Calculated properties

HSE06 hybrid DFT gives CdZn2O3 (P31m) a calculated smallest direct gap of 1.774 eV.
r2SCAN meta-GGA predicts that MgHgS$_2$ (#115) (pressure: 1 GPa) has a calculated smallest direct gap of 1.558 eV.
WC predicts that MgCdS$_2$ (#160) has a calculated smallest direct gap of 1.798 eV.
HSE06 hybrid DFT predicts that HgCdSe$_2$ (#156) (constrained to the HgZnSe$_2$ lattice) has a calculated smallest direct gap of 0.692 eV.